Computed values

r2SCAN run on inverse spinel MgGa2O4 in Imma, Na in an interstitial position (remark: may include the filling of a band) finished: voltage for one added Na atom = -3.11 V